PBEsol predicts that CaCeFe₂O₆ (calcium cerium iron oxide) (R32) (at 8 GPa) has a length of lattice vector a of 5.309 Å, a c lattice constant of 12.50 Å, a ρ of 6.334 g cm⁻³, an average nearest-neighbor distance ⟨dNN⟩ of 1.966 Å, a minimum distance from O to its nearest neighbors of 1.882 Å and a first-shell O bond distance (max.) of 1.901 Å.